| Formula | Space group | Theory | Average volume per atom [Å^3/atom] |
|---|---|---|---|
| Janus SnSSe | P3m1, #156 | r²SCAN+D3(BJ) | 24.5 |